At the r2SCAN with spin–orbit coupling level, monoclinic C19H13ClO2 [#4] shows a hole-band spin splitting of 0.00 meV and a conduction-electron spin splitting of 0.00 meV. According to r2SCAN with spin–orbit coupling, orthorhombic gallium antimonate [#65] has a hole-band spin splitting of 0.00 meV, a coefficient α of the SOC-induced valence-band spin splitting of 0.00 eV Å, a conduction-electron spin splitting of 0.00 meV and a conduction-band spin-splitting constant α of 0.00 eV Å. At the r2SCAN with spin–orbit coupling level, tetragonal Cs4InCl5 [#79] shows a hole-band spin splitting of 0.00 meV and a conduction-electron spin splitting of 9 meV. According to r2SCAN with spin–orbit coupling, KMgInCl4 [P21/m] has a hole-band spin splitting of 0.00 meV, a coefficient α of the SOC-induced valence-band spin splitting of 0.00 eV Å, a conduction-electron spin splitting of 0.00 meV and a conduction-band spin-splitting constant α of 0.00 eV Å. At the r2SCAN with spin–orbit coupling level, Cd2GeAs4 [Pnma] shows a hole-band spin splitting of 0.00 meV, a coefficient α of the SOC-induced valence-band spin splitting of 0.00 eV Å, a conduction-electron spin splitting of 0.00 meV and a conduction-band spin-splitting constant α of 0.00 eV Å. At the r2SCAN with spin–orbit coupling level, orthorhombic dilithium hydrogen phosphate [#31] shows a hole-band spin splitting of 0.00 meV and a conduction-electron spin splitting of 0.00 meV. At the r2SCAN with spin–orbit coupling level, GaRhF6 [C2/m] shows a hole-band spin splitting of 0.00 meV, a coefficient α of the SOC-induced valence-band spin splitting of 0.00 eV Å, a conduction-electron spin splitting of 0.00 meV and a conduction-band spin-splitting constant α of 0.00 eV Å. According to r2SCAN with spin–orbit coupling, Bi7ScTi6O24 [P1] has a hole-band spin splitting of 4 meV, a conduction-electron spin splitting of 66 meV and a conduction-band spin-splitting constant α of 0.70 eV Å. According to r2SCAN with spin–orbit coupling, C12H22Br2 [C2/c] has a hole-band spin splitting of 0.00 meV, a coefficient α of the SOC-induced valence-band spin splitting of 0.00 eV Å, a conduction-electron spin splitting of 0.00 meV and a conduction-band spin-splitting constant α of 0.00 eV Å. At the r2SCAN with spin–orbit coupling level, orthorhombic aluminum fluoride [#63] shows a hole-band spin splitting of 0.00 meV, a coefficient α of the SOC-induced valence-band spin splitting of 0.00 eV Å, a conduction-electron spin splitting of 0.00 meV and a conduction-band spin-splitting constant α of 0.00 eV Å. According to r2SCAN with spin–orbit coupling, cubic iridium trifluoride [#227] has a hole-band spin splitting of 0.00 meV, a coefficient α of the SOC-induced valence-band spin splitting of 0.00 eV Å, a conduction-electron spin splitting of 0.00 meV and a conduction-band spin-splitting constant α of 0.00 eV Å. According to r2SCAN with spin–orbit coupling, trigonal Cs3HgZn2F9 [#164] has a hole-band spin splitting of 0.00 meV, a coefficient α of the SOC-induced valence-band spin splitting of 0.00 eV Å, a conduction-electron spin splitting of 0.00 meV and a conduction-band spin-splitting constant α of 0.00 eV Å. According to r2SCAN with spin–orbit coupling, RbKI2 [R-3m] has a hole-band spin splitting of 0.00 meV, a coefficient α of the SOC-induced valence-band spin splitting of 0.00 eV Å, a conduction-electron spin splitting of 0.00 meV and a conduction-band spin-splitting constant α of 0.00 eV Å. According to r2SCAN with spin–orbit coupling, ThBrF3 [Pnma] has a hole-band spin splitting of 0.00 meV, a coefficient α of the SOC-induced valence-band spin splitting of 0.00 eV Å, a conduction-electron spin splitting of 0.00 meV and a conduction-band spin-splitting constant α of 0.00 eV Å. According to r2SCAN with spin–orbit coupling, orthorhombic Li2Ba3Si2 [#57] has a hole-band spin splitting of 0.00 meV, a coefficient α of the SOC-induced valence-band spin splitting of 0.00 eV Å, a conduction-electron spin splitting of 0.00 meV and a conduction-band spin-splitting constant α of 0.00 eV Å. According to r2SCAN with spin–orbit coupling, monoclinic C8H22I6N2Sn2 [#15] has a hole-band spin splitting of 0.00 meV, a coefficient α of the SOC-induced valence-band spin splitting of 0.00 eV Å, a conduction-electron spin splitting of 0.00 meV and a conduction-band spin-splitting constant α of 0.00 eV Å.